| formula | symmetry | case | method | remark | result |
|---|---|---|---|---|---|
| Hf4IrAu | P4/mmm | (110) surface, 4.6 Å film | r2SCAN meta-GGA | - | surface energy σ 1.91 J m⁻² |
| GeSbTe3 | - | substitutional As impurity at the Ge site in a sheet, As doping level: 25% | HISS | - | work function φ 5.16 eV |
| MgIr8 | - | (110) film, about 12 Å thick ({100} on the underlying cubic axes), with Co for the outermost Ir | r2SCAN meta-GGA | - | density of states within about 0.2 eV of the Fermi energy 0.809 states/eV per atom; electron spin polarization in an energy window around EF -21.14 %; highest spin magnetic moment among all atomic sites 2.111 μB |
| TiCoSi | P-62m | - | SCAN+rVV10 | - | density of states within about 0.4 eV of the Fermi energy 0.616 states/eV per atom |
| Ni3PtSi5 | P3m1, no. 156 | neutral missing Ni atom (next to 1 Pt and 7 Si), relative to the pure elements, supercell of 36 atoms | DFT (PBEsol) | - | defect formation energy 2.02 eV |
| LiO3Ru | R3c, no. 161 | (11-20) face, 5.0 Å thick film | r2SCAN meta-GGA | - | calculated Eg 0.00 eV |
| AgHg2InS4 | I-42m, no. 121 | neutral missing Hg atom, calculated in a cell of 32 atoms | DFT (PBEsol) | - | calculated energy separation between the highest filled and lowest empty states 0.000 eV |
| Mg7Sn | I4/mmm, no. 139 | substitutional Al impurity at the Sn site, 1 in every 9 substituted | HSEsol | - | density of states within about 0.4 eV of the Fermi energy 0.339 states/eV per atom |
| Ag2GaSiSr | I4mm, no. 107 | (100) face, 8.9 Å thick film | PET-OMat-S (machine-learned potential) | - | surface energy σ 0.72 J m⁻² |
| Ge2Ni2Zr | P4/nmm, no. 129 | (100) face, 5.7 Å thick film | DFT-LDA | - | density of states within about 0.2 eV of the Fermi energy 0.776 states/eV per atom |
| Ge3Pt5Si2Ti5 | Imm2, no. 44 | neutral Pt-on-Si antisite, relative to the pure elements, supercell of 30 atoms | vdW-DF2 | doubtful: it includes the strain energy of another functional's geometry | defect formation energy 2.10 eV |
| Hf2S8SnV | P2/m, no. 10 | 2D slab, number of layers: 1 | PBEsol+DMFT | - | calculated Eg 0.00 eV |
| AlCu2Ti | P2/m, no. 10 | neutral Al-on-Cu antisite (next to 4 Al, 6 Cu and 2 Ti), calculated in a cell of 36 atoms | SCAN+rVV10 | - | density of states within about 0.4 eV of the Fermi energy 0.756 states/eV per atom |
| CN4V2W3 | P3m1, no. 156 | neutral vanadium-on-W antisite (site 3 of 3), relative to the pure elements, supercell of 40 atoms | BEEF-vdW | doubtful: it includes the strain energy of another functional's geometry | defect formation energy -2.77 eV |
| Au8BiCu4 | C2/m, no. 12 | substitutional Cd impurity at the Au site (14-fold site), 1 in every 16 substituted | DFT (PBEsol) | - | ΔE_sub -0.40 eV |
| Cd2Zn6SeSTe6 | Cm | - | Stillinger-Weber (force field) | - | modulus of rigidity (Hill average) 23.68 GPa; VRH Young's modulus 62.05 GPa; ω_max(Γ) of the simulation cell 404.2 cm^-1; formation energy referenced to the R3m phases of CdZn3SeTe3 and CdZn3STe3 -0.034 meV/atom; ν (Hill average) 0.310; longitudinal sound velocity vl (polycrystalline) 3.931 km/s |